DFT results

formula & functional & remark & distance to the nearest W atom (at the easiest hop's saddle) [Å] & height above the clean surface's outermost atom (at the easiest hop's saddle) [Å] & Bader charge (at the easiest hop's saddle) [e] & magnitude of its Hirshfeld spin moment (at the easiest hop's saddle) [μB] \\
\hline
a single Rh adatom on W(100) & r²SCAN+rVV10 & the slab's magnetism may be an artefact & 2.39 & 1.90 & -0.63 & 0.00 \\